MgAl2O4 spinel (Fd-3m, no. 227), biaxially strained by -0.5% in the (110) plane / SCAN (remark: doubtful) / harmonic mean of the directional hole effective masses: 2.337 m_e
Ca2TeSe (P4/mmm, no. 123) / evGW0@r2SCAN / calculated direct band gap: 1.638 eV